compound; symmetry; method; bulk modulus [GPa]
TiCu4Al; No. 65; DFT (r2SCAN); 155
Ba5Sr5Bi6; No. 38; r²SCAN+rVV10; 29
PbIBr; Pnma; r²SCAN+rVV10; 19
Nb2Fe3Si; No. 194; DFT (r2SCAN); 179
GdOs2CP; Cmcm; DFT (r2SCAN); 226
Y3NiTe; No. 12; r²SCAN+rVV10; 60
CsGa3(SeO3)2F6; P63mc; DFT (r2SCAN); 39
Y2B5; No. 15; DFT (r2SCAN); 131
ScPd2AgGa2; No. 164; DFT (r2SCAN); 121
CaLa4As5; No. 71; r²SCAN+rVV10; 65
YTiSi; No. 129; DFT (r2SCAN); 93
Pd2Pt2In; No. 15; DFT (r2SCAN); 194
HoCuAl; P-62m; DFT (r2SCAN); 92
NdPt2Si2; P4/nmm; DFT (r2SCAN); 161
AgSbO3; C2/m; DFT (r2SCAN); 99
AgCuIn2Sn2S8; No. 44; DFT (r2SCAN); 74
YAl11; No. 141; DFT (r2SCAN); 83
LaHfSbO6; No. 149; DFT (r2SCAN); 139
ScHfCo2; No. 225; DFT (r2SCAN); 132
SrGa2Sn2; I4/mmm; DFT (r2SCAN); 50
Na3Cd2SbO6; No. 12; DFT (r2SCAN); 93
Y2Pd9Te; No. 123; DFT (r2SCAN); 140
CaLa5Te6; No. 12; r²SCAN+rVV10; 57
Ti2CN; No. 123; DFT (r2SCAN); 282
SrPdCuGa2; No. 129; DFT (r2SCAN); 70
C8H18MnN16O6; P-1; r²SCAN+rVV10; 26
ScZrAg6; No. 25; DFT (r2SCAN); 109
YSb2; No. 64; r²SCAN+rVV10; 66
Y6In3O2; I4/mmm; DFT (r2SCAN); 70
Co3Ni4Rh; No. 12; DFT (r2SCAN); 224
YZr3; No. 194; DFT (r2SCAN); 77
Zr2V3Fe; No. 166; DFT (r2SCAN); 117